Neutral Vac_O (next to 2 Nb and 1 V) in NbVO5 (space group P1) (28-atom simulation cell) was studied in GGA-PBE, where its net spin moment of the cell equals 2 μB and its largest spin moment on one atom equals 0.887 μB.